{"formula": "Al4PSbAs2", "sg": "I-4, tetragonal", "case": "+1.6% (110) biaxial strain", "xc": "MACE-MPA-0 (machine-learned potential)", "strain-induced change in total energy [meV per atom]": 5.341, "mean in-plane normal stress in the tension-positive convention [GPa]": 2.192}
{"formula": "willemite-II Si3N4", "case": "uniaxially strained by +2.4% along [001], zero transverse strain", "xc": "PBEsol", "remark": "doubtful", "hole effective mass (harmonic mean over directions) [m_e]": 1.305}